DFT results

amorphous In-Ga oxide (In:Ga = 2:1), In atom (bonded to 6 O; 3.63 Å from the defect) at an O vacancy (charge +2; the missing O was bonded to 2 In and 1 Ga; nearest metals Ga at 1.9 Å, In at 2.5 Å, In at 2.8 Å, In at 3.2 Å and In at 3.6 Å); LAK on r²SCAN geometries (remark: such values missed their lab check, which had only other elements; a learned potential made the glass; includes a lasting rearrangement of the glass); C_Q (e²qQ/h) of ¹¹⁵In: 188 MHz
amorphous In-Zn oxide (In:Zn = 5:1), In atom (bonded to 6 O; 3.58 Å from the defect) at an O vacancy (charge +2; the missing O was bonded to 4 In; nearest metals In at 1.8 Å, In at 2.4 Å, In at 2.9 Å, In at 3.0 Å and Zn at 3.2 Å); r2SCAN (remark: such values missed their lab check, which had only other elements; a learned potential made the glass); C_Q (e²qQ/h) of ¹¹⁵In: -206 MHz; asymmetry η_Q of the quadrupole coupling tensor: 0.84
amorphous In-Ga-Zn oxide (In:Ga:Zn = 4:1:1), In atom (bonded to 6 O at 2.06 to 2.26 Å), defect-free, quenched sample 5; r²SCAN with semicore states (remark: such values missed their lab check, which had only other elements; a learned potential made the glass); C_Q (e²qQ/h) of ¹¹⁵In: 226 MHz
amorphous indium gallium zinc oxide with an atomic ratio of In:Ga:Zn = 5:1:3, In atom (with a share of the trapped electrons; neighbours O at 2.12, 2.15, 2.17 and 2.21 Å; nearest metal In at 2.91 Å; 3.73 Å from the defect) at an O vacancy holding one H (charge -1; as H on metal; the missing O was bonded to 2 In and 2 Zn; nearest metals Zn at 1.7 Å, Zn at 2.0 Å, In at 2.3 Å, In at 2.4 Å and Ga at 3.5 Å); HSE06 on r²SCAN geometries (remark: such values missed their lab check, which had only other elements; a learned potential made the glass; it may ionize in a larger cell; metals trap two of the electrons, and in HSE06 such forms are almost never as stable as charge +1); C_Q (e²qQ/h) of ¹¹⁵In: -108 MHz; asymmetry η_Q of the quadrupole coupling tensor: 0.25
amorphous In-Ga oxide (In:Ga = 1:1), In atom (bonded to 6 O at 2.05 to 2.59 Å), defect-free, quenched sample 5; LAK on r²SCAN geometries (remark: such values missed their lab check, which had only other elements; a learned potential made the glass; the sign means little, as η is near 1); C_Q (e²qQ/h) of ¹¹⁵In: 67 MHz
amorphous indium gallium oxide with an atomic In:Ga ratio of 1:2, In atom (bonded to 5 O at 2.07 to 2.27 Å), pristine structure from quench run 7; LAK on r²SCAN geometries (remark: such values missed their lab check, which had only other elements; a learned potential made the glass); C_Q (e²qQ/h) of ¹¹⁵In: 298 MHz
amorphous In-Ga-Zn oxide (In:Ga:Zn = 2:1:3), In atom (bonded to 6 O; 3.21 Å from the defect) at an O vacancy holding two H (charge +2; as one H on metal and a hydroxyl; the missing O was bonded to 2 In and 2 Zn; nearest metals In at 2.1 Å, In at 2.2 Å, Zn at 2.6 Å, Zn at 3.1 Å and Zn at 3.2 Å); LAK on r²SCAN geometries (remark: such values missed their lab check, which had only other elements; a learned potential made the glass); C_Q (e²qQ/h) of ¹¹⁵In: 269 MHz
amorphous In-Ga-Zn oxide (In:Ga:Zn = 1:4:1), In atom (with a share of the trapped electrons; neighbours O at 2.03, 2.14 and 2.19 Å; nearest metal Ga at 2.53 Å; 3.4 Å from the defect) at interstitial H (charge -1; as a hydroxyl; nearest metals Ga at 2.5 Å, Ga at 2.7 Å, In at 2.7 Å, In at 2.7 Å and Zn at 2.8 Å); HSE06 on r²SCAN geometries (remark: such values missed their lab check, which had only other elements; a learned potential made the glass; metals trap two of the electrons, and in HSE06 such forms are almost never as stable as charge +1; includes a lasting rearrangement of the glass); C_Q (e²qQ/h) of ¹¹⁵In: -440 MHz; asymmetry η_Q of the quadrupole coupling tensor: 0.69
InGaZnO4 (amorphous), In atom (bonded to 5 O; 3.02 Å from the defect) at an O vacancy holding one H (charge -1; as H on metal; the missing O was bonded to 3 In; nearest metals In at 1.7 Å, In at 1.8 Å, In at 2.2 Å, Zn at 3.1 Å and In at 3.2 Å); LAK on r²SCAN geometries (remark: such values missed their lab check, which had only other elements; a learned potential made the glass; it may ionize in a larger cell; metals trap two of the electrons, and in HSE06 such forms are almost never as stable as charge +1); C_Q (e²qQ/h) of ¹¹⁵In: 309 MHz
amorphous In-Zn oxide (In:Zn = 1:2), In atom (bonded to 6 O; 2.71 Å from the defect) at interstitial H (charge +1; as a hydroxyl; nearest metals In at 2.5 Å, In at 2.5 Å, In at 2.6 Å, In at 2.7 Å and In at 3.5 Å); LAK on r²SCAN geometries (remark: such values missed their lab check, which had only other elements; a learned potential made the glass; includes a lasting rearrangement of the glass; the sign means little, as η is near 1); C_Q (e²qQ/h) of ¹¹⁵In: 148 MHz
amorphous indium zinc oxide with an atomic In:Zn ratio of 2:1, In atom (bonded to 6 O at 2.12 to 2.41 Å), pristine structure from quench run 8; LAK on r²SCAN geometries (remark: such values missed their lab check, which had only other elements; a learned potential made the glass; the sign means little, as η is near 1); C_Q (e²qQ/h) of ¹¹⁵In: -137 MHz
amorphous indium gallium zinc oxide with an atomic ratio of In:Ga:Zn = 1:1:4, In atom (bonded to 6 O at 2.14 to 2.52 Å), pristine structure from quench run 6; r²SCAN with semicore states (remark: such values missed their lab check, which had only other elements; a learned potential made the glass); C_Q (e²qQ/h) of ¹¹⁵In: 219 MHz
amorphous indium gallium zinc oxide with an atomic ratio of In:Ga:Zn = 2:1:1, In atom (bonded to 6 O at 2.11 to 2.23 Å), pristine structure from quench run 8; r²SCAN with semicore states (remark: such values missed their lab check, which had only other elements; a learned potential made the glass; the sign means little, as η is near 1); C_Q (e²qQ/h) of ¹¹⁵In: -156 MHz
amorphous In-Ga-Zn oxide (In:Ga:Zn = 10:1:1), In atom (bonded to 5 O at 2.02 to 2.32 Å), defect-free, quenched sample 7; r²SCAN with semicore states (remark: such values missed their lab check, which had only other elements; a learned potential made the glass); C_Q (e²qQ/h) of ¹¹⁵In: 247 MHz
amorphous indium gallium zinc oxide with an atomic ratio of In:Ga:Zn = 3:2:1, In atom (bonded to 5 O; 2.83 Å from the defect) at interstitial H (charge -1; as H on metal; nearest metals Zn at 1.6 Å, In at 1.9 Å, In at 2.8 Å, Ga at 3.1 Å and In at 3.4 Å); HSE06 on r²SCAN geometries (remark: such values missed their lab check, which had only other elements; a learned potential made the glass; usually not the lowest form at this charge; includes a lasting rearrangement of the glass); C_Q (e²qQ/h) of ¹¹⁵In: 265 MHz
amorphous indium gallium zinc oxide with an atomic ratio of In:Ga:Zn = 2:3:1, In atom (bonded to 5 O; 3.92 Å from the defect) at an O vacancy holding one H (charge -1; as H on metal; the missing O was bonded to 2 In, 1 Ga and 1 Zn; nearest metals In at 1.7 Å, Zn at 2.2 Å, Ga at 2.3 Å, In at 3.1 Å and Ga at 3.4 Å); HSE06 on r²SCAN geometries (remark: such values missed their lab check, which had only other elements; a learned potential made the glass; it may ionize in a larger cell; metals trap two of the electrons, and in HSE06 such forms are almost never as stable as charge +1); C_Q (e²qQ/h) of ¹¹⁵In: 189 MHz
amorphous indium gallium oxide with an atomic In:Ga ratio of 3:1, In atom (bonded to 5 O at 2.05 to 2.24 Å), pristine structure from quench run 7; r²SCAN with semicore states (remark: such values missed their lab check, which had only other elements; a learned potential made the glass); C_Q (e²qQ/h) of ¹¹⁵In: -285 MHz
In2O3 (amorphous), In atom (neighbours O at 2.08, 2.10, 2.14 and 2.30 Å; H at 1.88 Å; nearest metal In at 3.29 Å; 1.88 Å from the defect) at an O vacancy holding two H (charge +2; as one H on metal and a hydroxyl; the missing O was bonded to 3 In; nearest metals In at 2.2 Å, In at 2.3 Å, In at 2.4 Å, In at 3.2 Å and In at 3.2 Å); LAK on r²SCAN geometries (remark: such values missed their lab check, which had only other elements; a learned potential made the glass); C_Q (e²qQ/h) of ¹¹⁵In: 359 MHz; asymmetry η_Q of the quadrupole coupling tensor: 0.27
amorphous indium gallium zinc oxide with an atomic ratio of In:Ga:Zn = 2:1:2, In atom (bonded to 5 O; to 6 O without the defect; 2.45 Å from the defect) at an O vacancy (charge 0; the missing O was bonded to 2 In and 2 Ga; nearest metals In at 1.9 Å, Ga at 2.1 Å, Ga at 2.2 Å, In at 2.4 Å and Zn at 2.9 Å); LAK on r²SCAN geometries (remark: such values missed their lab check, which had only other elements; a learned potential made the glass; it may ionize in a larger cell); C_Q (e²qQ/h) of ¹¹⁵In: 235 MHz
amorphous In-Ga-Zn oxide (In:Ga:Zn = 3:1:1), In atom (bonded to 6 O; 3.80 Å from the defect) at interstitial H (charge -1; as H on metal; nearest metals Zn at 1.6 Å, In at 2.3 Å, In at 2.6 Å, Zn at 3.7 Å and Ga at 3.7 Å); r2SCAN (remark: such values missed their lab check, which had only other elements; a learned potential made the glass; usually not the lowest form at this charge; includes a lasting rearrangement of the glass); C_Q (e²qQ/h) of ¹¹⁵In: -174 MHz; asymmetry η_Q of the quadrupole coupling tensor: 0.56
amorphous indium zinc oxide with an atomic In:Zn ratio of 1:1, In atom (neighbours O at 2.05, 2.11, 2.12, 2.22 and 2.41 Å; nearest metal Zn at 3.01 Å; 2.38 Å from the defect) at interstitial H (charge +1; as a hydroxyl; nearest metals In at 2.4 Å, Zn at 2.4 Å, In at 2.7 Å, Zn at 2.7 Å and In at 2.7 Å); LAK on r²SCAN geometries (remark: such values missed their lab check, which had only other elements; a learned potential made the glass); C_Q (e²qQ/h) of ¹¹⁵In: -264 MHz; asymmetry η_Q of the quadrupole coupling tensor: 0.75
amorphous indium zinc oxide with an atomic In:Zn ratio of 1:5, In atom (bonded to 5 O at 2.08 to 2.28 Å), pristine structure from quench run 3; LAK on r²SCAN geometries (remark: such values missed their lab check, which had only other elements; a learned potential made the glass); C_Q (e²qQ/h) of ¹¹⁵In: 347 MHz